Simulation summary

Q: What does LDA on r²SCAN+rVV10 geometries give for an unsupported 6-cation-layer Hf₀.₅Zr₀.₅O₂ (001) slab cleaved from the tetragonal P42/nmc phase (Miller indices referred to a 3.6 × 3.6 × 5.2 Å cell, alternating Hf and Zr planes, 2 H₂O adsorbed per 26 Å² cell on each surface) (remark: not checked against measurements; it may have no barrier to the lower form; sensitive to the arrangement of H; only metastable)?
A: The absolute vacuum-level difference between the two surfaces is 0.00 eV.

Q: What does DFT (r2SCAN) give for an O atom (neighbours Ga at 1.80 Å (which has 4 O), Zn at 1.91 Å (4 O), In at 2.19 Å (5 O); 2.47 Å from the defect) at interstitial H (charge -1; as H on metal; nearest metals In at 1.8 Å, Zn at 2.0 Å, In at 2.8 Å, In at 2.9 Å and Ga at 2.9 Å) in non-crystalline In–Ga–Zn oxide with [In]:[Ga]:[Zn] = 2:1:1 (remark: not checked against measurements; a learned potential made the glass; usually not the lowest form at this charge; without the cell's charged background, about 0.2 eV higher per unit of positive charge; with the core hole its sign may differ)?
A: The O 1s BE shift (initial state only) vs. mean O BE of the defect-free film is -0.44 eV and the O 1s binding energy shift in the initial-state approximation, relative to the same atom without the defect is -0.72 eV.

Q: What does r²SCAN-D4/SMD//B3LYP-D4 with 12 explicit outer waters give for the aqueous half-reaction [RuOF5]⁻ + 2 H⁺ + 2 e⁻ ⇌ [RuF5(H2O)]⁻ (remark: the method's mean absolute error on like measurements is 0.30 V; a closed shell was kept, though an open one is lower)?
A: The standard-state reduction potential referenced to SHE is 1.60 V.

Q: What does ωB97M-V//ωB97X-D3(BJ) give for the CH₃⁻ + CO₂ fragmentation channel in DEA to gaseous OAc (parent molecule: the neutral radical of the acetato ligand) (remark: not checked against measurements)?
A: The thermodynamic threshold (T = 0 K) is -0.67 eV.

Task: estimate the DFT (r2SCAN) result for an O atom (bonded to 4 Ga; 2.94 Å from the defect) at interstitial H (charge +1; as a hydroxyl; nearest metals Ga at 2.5 Å, Ga at 2.7 Å, Ga at 2.8 Å, Ga at 2.8 Å and Ga at 2.8 Å) in amorphous Ga2O3 (remark: such values missed their lab check; a learned potential made the glass).
Answer: ¹⁷O quadrupole coupling C_Q (eQV_zz/h) -1.02 MHz and electric field gradient asymmetry parameter 0.79

Q: What does CCSD(T)//PBE0-D3(BJ) give for the gas-phase reaction Ti(nPr)4 → Ti(nPr)3 + nPr?
A: The BDE_298 is 261.9 kJ/mol.

Q: What does hybrid DFT (HSE06) give for V_O defect in amorphous In-Ga-Zn oxide, In/Ga/Zn = 2/1/2 (average over 3 sites, each O site surrounded by 2 In + 2 Zn) (remark: a learned potential made the glass; probably too shallow; leaves out levels buried in the valence band; some of its traps are shallow in r2SCAN, and may ionise in a larger cell)?
A: The filled Kohn-Sham defect level relative to the conduction band minimum, charge 0 is -0.86 eV.

Task: estimate the PBEsol ΔSCF on r²SCAN geometries result for the mean line of the regular O atoms 3 to 5.5 Å from the metal in the monoclinic HfO2(010) in a stack of monoclinic-phase HfO₂(010) capacitor with W(110) electrodes and 5.6 excess O atoms per nm² (remark: one small model of the interface; the oxide's binding energies are probably too high).
Answer: O 1s core-level binding energy referenced to EF and calibrated against one experimental peak 531.15 eV

Q: What does HISS give for N_O in amorphous In-Ga-Zn-O (In:Ga:Zn = 2:3:1) (at an O position whose bonds measured 1.85 and 2.02 Å to Ga and 2.09 Å to In before the defect was introduced) (remark: a learned potential made the glass; not checked against measurements, and a related check on crystals missed; one site in one model; includes a lasting rearrangement of the glass)?
A: The ΔE_rxn of O vacancy filling (½N₂ reference, charge 0 → -1, EF = EC, negative when favored) is 0.43 eV and the ΔE_rxn of O vacancy filling (½N₂ reference, charge +2 → -1, EF = EC, negative when favored) is 0.15 eV.

Q: What does hybrid DFT (HSE06) give for a vacancy–N defect pair (V_O–N_O) in monoclinic zirconium dioxide (charge 0, spin 1/2, on the O site with 4 Zr at a mean 2.21 Å and the O site with 3 Zr at a mean 2.09 Å, about C1 symmetry, nucleus: N with 4 Zr at 2.09 to 2.24 Å, part of the defect, 4.41 Å from the atom with the most spin)?
A: The ¹⁴N HFC principal value Aii (lowest in magnitude) is -0.49 MHz, the intermediate-magnitude principal value of the ¹⁴N hyperfine tensor is -0.79 MHz, the largest-magnitude principal component of the nitrogen-14 hyperfine interaction is 3.88 MHz and the core-polarization correction to the ¹⁴N Fermi-contact hyperfine coupling is -0.75 MHz.

Q: What does RPBE//rev-vdW-DF2 give for adsorbed MoO₂Cl₂ on tetragonal MoSi₂(112) (Si termination, 8.1 Cl/nm² preadsorbed) (lateral cell area: 1.24 nm²) (remark: the same calculation in rev-vdW-DF2 missed its lab check on clean surfaces; the surface itself rearranges; the layer rearranges into a higher form than its reference, and a lower one may exist; it may split as it lands; the layer has a lower arrangement that the search missed; may include a further rebuilding of the surface)?
A: The adsorption energy (negative values indicate binding) is 1.68 eV.

Task: estimate the rev-vdW-DF2 result for CH₃C(O)NCH adsorbed on the Rh(111) surface (remark: some starts fell apart, so it may be short-lived).
Answer: nearest surface Rh distance from adsorbate C 1.98 Å, nearest surface Rh distance from adsorbate N 2.09 Å, nearest surface Rh distance from adsorbate O 2.16 Å, longest intra-adsorbate C-H bond length 1.10 Å, C–N bond length in the adsorbate 1.38 Å and C–C bond distance in the adsorbate 1.49 Å

Q: What does ωB97M-V with measured sublimation enthalpies and rev-vdW-DF2's formation energy of the solid give for the reaction WCl6(g) + 2 SiCl4(g) + 7 H2(g) → WSi2(s) + 14 HCl(g) (remark: this method missed its lab check)?
A: The ΔH_rxn(298 K) is 4.64 eV.

Task: estimate the optB88-vdW//r²SCAN+rVV10 result for bis(ethylcyclopentadienyl)ruthenium adsorbed on a full inhibitor layer of ethanol (bound by EtOH → C2H5O* + ½ H2; 6.7 per nm²), less one molecule per cell, on TiN(100) (clean surface) (slab cell with a surface area of 1.78 nm²) (remark: not checked against measurements; its electronic state is in doubt).
Answer: adsorption energy for molecular (undissociated) adsorption, negative if favourable -0.91 eV

Q: What does ωB97M-V//ωB97X-D3(BJ) give for the electron-impact fragmentation of AsF₅ gas into the cation AsF₄⁺ and the atomic anion F⁻ (remark: not checked against measurements)?
A: The thermodynamic threshold (T = 0 K) is 10.38 eV.

Task: estimate the transition-state theory on HSE06-D3(BJ)//r²SCAN+rVV10 with a ωB97M-V cluster correction result for the etch step (*Ge)2(*GeH)Si(OH) + H2O(g) + H2O(g) → (*Ge)2Si(OH)2 + *GeH2 + H2O(g) (H2O breaking the Si-Ge dimer bond, with a second H2O as the proton's relay) on H/Si₀.₅Ge₀.₅(100)-(2×1) at a coverage of one H on each dimer atom (Si center, neighbors before reaction O (1.66 Å), Ge (2.39 Å), Ge (2.39 Å) and Ge (2.46 Å), scission of the 2.46 Å bond, 1.22 nm² cell) (remark: r2SCAN+rVV10 missed its lab check on barriers; one random arrangement of the alloy).
Answer: log10 of the rate constant in s⁻¹ for reaction from the adsorbed state at 25 °C -4.8, log10 of the rate constant in s⁻¹ for reaction from the adsorbed state at 250 °C 2.0 and log10 of the rate constant in s⁻¹ for reaction from the adsorbed state at 600 °C 5.6